PET-OMat-S (machine-learned potential) run on monoclinic TiPtNi2Si4 (titanium platinum nickel silicide) (Pm), +1.5% uniaxial deformation along [001], cell otherwise fixed (remark: doubtful: it relaxed to a cell whose proportions differ from the given one's by over 8%) finished: strain energy = 2.127 meV/atom, σ (uniaxial, tension positive) = 3.285 GPa